Computed values

crystal  symmetry  system  theory  remark  result
rutile SnO2  -  N incorporated on the O sublattice (N_O), M_tot = 1 μ_B at q = 0, M_tot = 0 μ_B at q = -1  HSE  -  ε(0/−) − E_v 2.48 eV; E_c − ε(0/−) 0.38 eV
cristobalite-like GeSe2  I-42d  Bi on Se's site  r²SCAN+rVV10 with HSE06 band edges  spin-orbit coupling matters here, and is left out; this method missed its lab check  ε(+/0) − E_v 1.04 eV; E_c − ε(+/0) 1.34 eV; ε(0/−) − E_v 1.65 eV; E_c − ε(0/−) 0.72 eV